Computed values

Calculations on the etch step CHF3(g) → CF (on 3 Ta) + F (on 1 Ta) + F (on 3 Ta) + H (on 1 Ta), where that H hasn't left its own atom, but only leans on the surface (CHF3 breaking its C-F bond) on θ-TaN(0001)-Ta termination, clean (A = 0.89 nm² per surface cell) with rev-vdW-DF2//r2SCAN+rVV10 (remark: not checked against measurements; its electronic state is in doubt; the surface is metastable, as it has a lower form) yield a ΔE_ads before reaction (negative if bound) of -0.12 eV and a reaction energy with the separated reactants as the zero of energy of -4.88 eV.
Calculations on beryllium-doped ZrO2, antipolar orthorhombic phase (Pbca), 3.12% of cation sites doped, 1.56% of oxygen sites vacant as compensation (epitaxial constraint: polar phase (111), biaxial strain 0%, orientation of lowest energy for this phase, 1 SQS, Zr31BeO63) with DFT-LDA (remark: not checked against measurements) yield a pseudocubic lattice parameter, shortest axis of 5.001 angstrom, an intermediate pseudocubic lattice parameter of 5.041 angstrom and a longest pseudocubic lattice parameter of 5.217 angstrom.
Calculations on an In atom (bonded to 6 O; 2.64 Å from the defect) at interstitial H (charge -1; as a hydroxyl; nearest metals In at 2.5 Å, In at 2.6 Å, In at 2.6 Å, In at 2.7 Å and In at 3.0 Å) in In2O3 in the amorphous phase with r2SCAN meta-GGA (remark: such values missed their lab check, which had only other elements; a learned potential made the glass; it may ionize in a larger cell; metals trap two of the electrons, and in HSE06 such forms are almost never as stable as charge +1; includes a lasting rearrangement of the glass) yield a C_Q (e²qQ/h) of ¹¹⁵In of 205 MHz and an EFG tensor asymmetry of 0.64.
Calculations on a single Mg adatom on the W(110) surface with r2SCAN+rVV10 (remark: this method missed its lab check on metal adatoms) yield an Ead, free-atom reference (negative for exothermic adsorption) of -2.448 eV.
With harmonic transition-state theory on optB88-vdW//rev-vdW-DF2, we obtain for the reaction TiCp2* → Ti(Cp)* + (Cp)* on Si/Ti-terminated C54-TiSi2(131) (axes a < b < c) (remark: the same calculation in rev-vdW-DF2 missed its lab check on barriers; an adsorbate's ring lies on the surface, and has nearly left its metal) a log10 of the forward rate constant in s⁻¹ at 200 °C of 5.3, a log10 of the forward rate constant in s⁻¹ at 300 °C of 6.6 and a log10 of the forward rate constant in s⁻¹ at 400 °C of 7.5.
Calculations on a Si dangling bond (backed by three Si, a model of the Pb1 centre) near the interface of SiO2 on a Si(001) substrate (model #2) (1.1 Å into the Si from interface 2, total charge 0, reaction: Si• + HF → Si-F + H) with HSE06 hybrid DFT (remark: one path at one site in one model; the released atom ends up bonded, not free; an end point may not be fully relaxed; the products have a lower arrangement; not checked against measurements) yield an EFS relative to neutral DB + HF(g) of -0.05 eV.
Calculations on a Ga atom (neighbours O at 1.79, 1.84 and 1.85 Å; nearest metal Zn at 2.97 Å; 2.17 Å from the defect) at an O vacancy holding one H (charge 0; as H on metal; the missing O was bonded to 2 Ga and 2 Zn; nearest metals Zn at 1.7 Å, Zn at 2.0 Å, Ga at 2.2 Å, Ga at 2.4 Å and Zn at 3.4 Å) in InGaZnO4 in the amorphous phase with LAK on r2SCAN geometries (remark: a learned potential made the glass; this form is never the stable one in HSE06) yield a s-channel spin population in the atom's projector augmented-wave sphere of 0.035 electrons, a p-orbital spin population in the atom's PAW sphere of 0.071 electrons and a d-orbital spin population in the atom's PAW sphere of 0.019 electrons.
Calculations on the point defect Cr_i in 3C-SiC (charge state +1, 5 unpaired electrons, free-carrier scattering neglected, defect concentration 1 × 10²⁰ cm⁻³) with PBEsol (partly with r2SCAN force constants) + T-matrix and Boltzmann transport (remark: the same calculation in r2SCAN missed its lab check on dopants that give free carriers; the defect's scattering is probably a little low; leaves out scattering by the defect's spin or reorientation; may not be converged in the phonon mesh) yield a phononic thermal conductivity kph at 200 K of 308 W/(m K), a phononic thermal conductivity kph at 400 K of 160 W/(m K) and a phononic thermal conductivity kph at 600 K of 114 W/(m K).
With RPBE on rescaled PBEsol geometries, we obtain for atomic I_ads on the (0001) face of hexagonal Ru (P63/mmc, #194) (unreconstructed vicinal (01-19) surface, close-packed A-type step (square microfacet), alternating A and B steps, average terrace width 10.5 Å, one I per 8.1 Å of step length) (remark: the same calculation in r2SCAN+rVV10 missed its lab check; the binding is too near zero to tell its sign) a terrace-to-step segregation energy (lowest-energy site on each, positive for enrichment at steps) of 0.02 eV, a shift in step-edge energy per unit length for terrace-to-step transfer of iodine of -2 meV/Å, a dilute-limit Boltzmann estimate of log10(best step site occupancy/best terrace site occupancy) at 25 °C of 0.3, a dilute-limit Boltzmann estimate of log10(best step site occupancy/best terrace site occupancy) at 200 °C of 0.2 and a dilute-limit Boltzmann estimate of log10(best step site occupancy/best terrace site occupancy) at 400 °C of 0.1.
Calculations on the reaction Si3H8* → SiH3SiHSiH3* + H* on Co/Si-terminated CoSi(100) precovered with 3.2 Me-amd per nm² (1.56 nm² cell, Me-amd: N,N'-dimethylacetamidinate) with harmonic transition-state theory on optB88-vdW//rev-vdW-DF2 (remark: the same calculation in rev-vdW-DF2 missed its lab check on clean surfaces' barriers; the layer rearranges into a lower form than its reference; the layer has a lower arrangement that the search missed; the barrier may be far too high, as the path may not begin at the reactant's lowest pose) yield a log₁₀(k_−1/s⁻¹), reverse step, per site with θ = 1 for each reacting adsorbate, T = 300 °C of 2.9.
Calculations on the etch step (*Si)2(*SiCl)Si• + Cl2(g) → (*Si)2(*SiCl)SiCl + Cl(g) (the dangling bond taking Cl from Cl2) on silicon (100) surface in the 2×1 reconstruction with one chlorine atom at each end of every dimer (1.18 nm² slab model) with rev-vdW-DF2//r2SCAN+rVV10 (remark: r2SCAN+rVV10 missed its lab check on barriers; a higher saddle may lie on the way; a state is metallic, and so sensitive to the k-mesh; semilocal DFT tends to lower or remove radicals' barriers; the by-product is still bonded) yield a reverse barrier from the adsorbed products of 2.50 eV and an overall activation barrier including desorption (largest uphill energy difference from any state to a later one) of 1.38 eV.
Calculations on a Ge dangling bond (backed by three O) with added OH near the interface of nitrided GeO2 on Ge(001) (d_int = 5.1 Å (in a-GeO2, from interface #1)) with r2SCAN meta-GGA (remark: one site in one model; this method missed its lab check) yield an O–H interatomic distance, q = 0 of 0.973 angstrom, an ωe of the O-H stretch, charge state 0 of 3621 1/cm, an anharmonically corrected O-H stretching frequency, q = 0 of 3414 1/cm, a harmonic ν̃(O–D) for defect charge 0 of 2636 1/cm and an anharmonic stretch wavenumber of the O-D bond, charge 0 of 2526 1/cm.
With RPBE//r2SCAN+rVV10, we obtain for the etch step (*N)2(*NH)Si(OH) + HF(g) + NH3(g) → (*N)(*NH)SiF(OH) + *NH + NH3(g) (HF breaking the Si-N back bond (to *N), with NH3 as the proton's relay) on β-phase Si3N4 (0001) surface functionalized with OH at 6.0 groups/nm² and NH at 6.0 groups/nm² (1.50 nm² slab model) (remark: not checked against measurements; a better way to the gas may need less; the surface is metastable, as it has a lower form) an E_des of the gaseous product of 0.07 eV.
With r2SCAN meta-GGA, we obtain for the Al_Y–F_O pair in cubic Y2O3 (Ia-3, #206) (charge 0, C1 symmetry, local vibrational mode: the 2nd highest of 2, mostly of atoms other than the defect's Al and F) (remark: may lie within the host's longitudinal optical band) a mode kinetic energy fraction on the larger contributor of 2 nearby O atoms of 0.30, a normalized kinetic energy distribution (KED) weight in the mode for a neighboring O atom 1.82 Å away from the defect's Al of 0.17, a mode kinetic energy fraction on the smaller contributor of 2 nearby O atoms of 0.09, a mode kinetic energy fraction on the defect Al of 0.07, a normalized kinetic energy distribution (KED) weight in the mode for a neighboring O atom 1.85 Å away from the defect's Al of 0.07 and a normalized kinetic energy distribution (KED) weight in the mode for a neighboring O atom 1.84 Å away from the defect's Al of 0.04.
Calculations on O-site vacancy in amorphous quaternary In–W–Zn–O, In:W:Zn = 3:1:2 (site-averaged value) with r2SCAN + transition-state theory (remark: a learned potential made the glass; not checked against measurements) yield an order of magnitude (log10) of the per-second rate of the vacancy's lowest-barrier move at 100 °C, charge state +2 of 5.3, an order of magnitude (log10) of the per-second rate of the vacancy's lowest-barrier move at 250 °C, charge state +2 of 7.5 and an order of magnitude (log10) of the per-second rate of the vacancy's lowest-barrier move at 400 °C, charge state +2 of 8.8.
With HSE06 on r2SCAN geometries, we obtain for an O atom (bonded to 1 Ga and 3 Zn at 1.87 to 2.03 Å) in amorphous In-Ga-Zn-O (In:Ga:Zn = 1:3:6) (non-defective cell, melt-quench realization 8) (remark: such values missed their lab check; a learned potential made the glass) an electric quadrupole coupling constant C_Q of the O-17 nucleus of -2.22 MHz.
With optB88-vdW on rev-vdW-DF2 geometries, we obtain for an ordered monolayer of the phosphonic acid C6H6F9O3P (R-PO(OH)2 → RPO3H* + ½ H2, R = 1H,1H,2H,2H-perfluorohexyl) on (0001) face of bare cobalt (3.81 × 10¹⁴ molecules/cm², 2 per cell) (remark: this kind of calculation missed its lab check; such changes were mostly too negative; noisy by about 0.05 eV) a work function difference (coated minus uncoated) of -0.26 eV.
Calculations on gaseous CuCp(PMe3) (name: (cyclopentadienyl)(trimethylphosphine)copper) with G0W0@ωB97X-D3(BJ)//ωB97X-D3(BJ) (remark: not checked against measurements) yield a negative of the energy of occupied level 7 relative to vacuum, counted from the highest, degenerate levels grouped of 12.5 eV, a negative of the energy of occupied level 8 relative to vacuum, counted from the highest, degenerate levels grouped of 12.8 eV, a negative of the energy of occupied level 9 relative to vacuum, counted from the highest, degenerate levels grouped of 14.2 eV, a negative of the energy of occupied level 10 relative to vacuum, counted from the highest, degenerate levels grouped of 14.6 eV, a negative of the energy of occupied level 11 relative to vacuum, counted from the highest, degenerate levels grouped of 15.4 eV and a negative of the energy of occupied level 12 relative to vacuum, counted from the highest, degenerate levels grouped of 15.8 eV.
With r2SCAN+rVV10, we obtain for the point defect W_i in alpha-Bi2Te3 a minimum W–Te interatomic distance in charge state +3 of 2.83 angstrom, a minimum W–Te interatomic distance in charge state +2 of 2.74 angstrom and a minimum W–Te interatomic distance in charge state 0 of 2.46 angstrom.
Calculations on an O atom (bonded to 2 In and 1 Ga; 2.81 Å from the defect) at interstitial H (charge -1; as a hydroxyl; nearest metals Ga at 2.5 Å, In at 2.7 Å, In at 2.9 Å, In at 2.9 Å and In at 3.0 Å) in amorphous In-Ga-Zn oxide (In:Ga:Zn = 3:2:1) with LAK on r2SCAN geometries (remark: such values missed their lab check; a learned potential made the glass; it may ionize in a larger cell; metals trap two of the electrons, and in HSE06 such forms are almost never as stable as charge +1; includes a lasting rearrangement of the glass) yield an electric quadrupole coupling constant C_Q of the O-17 nucleus of 5.05 MHz.
With r2SCAN meta-GGA, we obtain for B on Ga's site next to O on N's site in wurtzite GaN (P63mc) (charge +1, Cs symmetry, local vibrational mode: the 6th highest of 10, mostly of atoms other than the defect's B and O, in a phonon gap) (remark: its lab check passed, but had no case like this) a harmonic frequency ω of 497 1/cm.
Calculations on the O_P–O_P pair in InP (indium phosphide) (charge +2, C2v symmetry, local vibrational mode: the highest of 6, shared by the defect's O and O) with PBEsol at r2SCAN's lattice (remark: the structure may be metastable in r2SCAN) yield a harmonic mode frequency ω (64-site supercell, Brillouin zone sampled at one point) of 405 1/cm.
With r2SCAN+rVV10, we obtain for diffusion of the interstitial H along the coincidence interface of Pnma NiSi(010) with two sheets of graphene (near-coincidence match of 4:21 surface cells, in-plane rotation 12.6°, misfit accommodated by straining graphene 2.4% and 1%) (remark: the same calculation in r2SCAN missed its lab check; an idealized interface) a point-defect segregation energy from bulk NiSi (negative if exothermic) of -1.58 eV.
Calculations on vanadium replacing silicon in zincblende Ge0.5Si0.5 (under the most favourable growth conditions for the dopant, Δμ_V = -1.39 eV and Δμ_Si = 0 eV relative to the elemental phases) with r2SCAN with HSE06 band edges (remark: the defect may not keep this charge in a larger cell; not checked against measurements) yield a formation energy at the VBM for charge state +1 of 3.60 eV.
Calculations on the point defect Pd_Ga in GaAs (gallium arsenide) (charge 0, spin 3/2, about Td symmetry, nucleus: Ga with 4 As at 2.45 Å, 8.01 Å from the atom with the most spin, mean of 12 alike) with r2SCAN on HSE06 geometries (remark: the ground state is unsure; the isotropic part lacks core polarization; in a test radical the isotropic part was over 25% off the all-electron value) yield a Fermi contact term for ⁶⁹Ga of 5.67 MHz and an axial hyperfine coupling constant b of ⁶⁹Ga (with A∥ = a + 2b) of 0.70 MHz.
With TASK on r2SCAN geometries, we obtain for Zn2SnO4 (P4122) doped with 1.5×10^21 cm^-3 Ce on Sn sites (12.5% substitution) (regularly spaced neutral dopants, constrained to the pristine r2SCAN cell, no SO coupling) (remark: not checked against measurements) a calculated mean energy of the lowest Ce f level in the gap (above the valence band edge) of 2.43 eV, a calculated bottom of the lowest Ce f level in the gap (above the valence band edge) of 2.43 eV, a calculated top of the lowest Ce f level in the gap (above the valence band edge) of 2.43 eV, a filling of the lowest Ce f level in the gap of 0.0 % and a share on Ce of the lowest Ce f level in the gap of 99 %.
Calculations on As_Se-substituted γ-InSe (R3m) at an As fraction of 6.25% on the Se site, 1.1×10²¹ cm⁻³ (bulk vdW solid, neutral dopant array, 3-fold In-coordinated site in the lower half of the layer (z), undoped-host lattice parameters from r2SCAN+rVV10, site point group 3m, SOC off) with LAK on r2SCAN+rVV10 geometries (remark: not checked against measurements; another form is close in energy, and other methods may prefer it) yield a number of valence-band holes per acceptor of 1.
Calculations on the F_O–Zn_Ga pair in monoclinic Ga2O3 (charge +1, spin 1/2, on the Ga site with 4 O at a mean 1.84 Å and the O site with 3 Ga at a mean 1.91 Å, about C1 symmetry, nucleus: Ga with 6 O at 1.92 to 2.07 Å, 2.03 Å from the atom with the most spin) with HSE06 hybrid DFT yield a spin density integrated over the atom's Voronoi cell of -0.005 electrons, a net s-electron spin within the atom's projector augmented-wave sphere of -0.003 electrons and a p-orbital spin population in the atom's PAW sphere of -0.005 electrons.
With HSE06 hybrid DFT, we obtain for a Si dangling bond (Si_3≡Si•) with added S near the HfO2/Si(001) interface (0.6 Å below the upper HfO2/Si(001) interface (interface 1), in the Si) (remark: one site in one model; the passivant also bonds to other atoms; the defect moves or rebonds away from this site; this method missed its lab check) an isotropic hyperfine coupling constant A_iso of the 29Si nucleus with the most spin density, charge state 0 of -337.8 MHz.
Calculations on interstitial O near the amorphous Al2O3/β-Ga2O3(-201) interface (0.7 Å into the β-Ga2O3 from interface 1, bonded to 1 Al + 1 Ga + 1 O at charge +1, bonded to 3 Al at charge -2) with HISS (remark: one site in one model; the same calculation in HSE06 missed its lab check) yield a (+1/0) charge transition level above the VBM of β-Ga2O3 of 1.78 eV.
Calculations on gaseous CoFCl (name: chlorofluorocobalt) with binary-encounter-Bethe (BEB) theory on G0W0 levels//ωB97X-D3(BJ) (remark: not checked against measurements) yield a σ_ion (total, electron impact, 12 eV) of 0.0397 Å², a σ_ion (total, electron impact, 15 eV) of 0.651 Å², a σ_ion (total, electron impact, 20 eV) of 2.12 Å², a σ_ion (total, electron impact, 30 eV) of 4.30 Å², a σ_ion (total, electron impact, 50 eV) of 6.45 Å² and a σ_ion (total, electron impact, 70 eV) of 7.22 Å².
Calculations on Hf0.5Zr0.5O2 (polar orthorhombic, No. 29) doped with Sc on 3.12% of cation sites and H on 1.56% of anion sites (stress-free, one Zr16Hf15ScO63H SQS, monodomain, 1 = long axis, 3 = polarization direction with fluorite as the nonpolar reference) with r2SCAN meta-GGA (remark: not checked against measurements) yield an elastic tensor component C11 of 369 GPa, an elastic tensor component C22 of 396 GPa, an elastic tensor component C33 of 393 GPa, an elastic tensor component C23 of 129 GPa, an elastic tensor component C13 of 107 GPa and an elastic tensor component C12 of 140 GPa.